Computed values

[rev-vdW-DF2] reaction Al(C2H5)2(dmap)* → Al(C2H5)(dmap)* + C2H5* on Al/Ni-terminated NiAl(110), dmap: 1-dimethylamino-2-propoxide: Al-C distance in the transition state (breaking bond) = 2.76 Å, magnitude of the transition state's imaginary frequency (rigid slab) = 64 cm-1, net Bader charge on the adsorbate in the transition state = -0.40 e, zero-point correction to the forward barrier = 0.00 eV
[rev-vdW-DF2] bond scission in Al(C2H5)3* to give Al(C2H5)2* and C2H5* on Al-terminated θ-CuAl2(001) with a pre-existing acac adlayer of 1.1 ligands per nm², 1.83 nm² cell, acac: acetylacetonate: Al-C distance in the transition state (breaking bond) = 2.87 Å, magnitude of the transition state's imaginary frequency (rigid slab) = 51 cm-1, net Bader charge on the adsorbate in the transition state = -0.68 e, zero-point correction to the forward barrier = -0.01 eV
[rev-vdW-DF2] transfer of CH3CH(CH2)CH3 from adsorbed Al(CH3CH(CH2)CH3)Cl to the Al-terminated γ-TiAl(110) surface to leave adsorbed AlCl: Al-C distance in the transition state (breaking bond) = 2.62 Å, magnitude of the transition state's imaginary frequency (rigid slab) = 40 cm-1, net Bader charge on the adsorbate in the transition state = -0.96 e, zero-point correction to the forward barrier = -0.01 eV
[rev-vdW-DF2] the reaction Al(CH3CH(CH2)CH3)2(Cp)* → Al(CH3CH(CH2)CH3)(Cp)* + CH3CH(CH2)CH3* on Al/Ir-terminated IrAl(110): Al-C distance in the transition state (breaking bond) = 3.64 Å, magnitude of the transition state's imaginary frequency (rigid slab) = 41 cm-1, net Bader charge on the adsorbate in the transition state = -0.09 e, zero-point correction to the forward barrier = -0.05 eV
[rev-vdW-DF2] elementary step Al(CH3CH(CH2)CH3)Cl2* → CH3CH(CH2)CH3* + AlCl2* on Al3Ti(110) with Al termination (remark: the saddle has no imaginary mode on a rigid slab): Al-C distance in the transition state (breaking bond) = 2.15 Å, net Bader charge on the adsorbate in the transition state = -1.21 e, zero-point correction to the forward barrier = -0.02 eV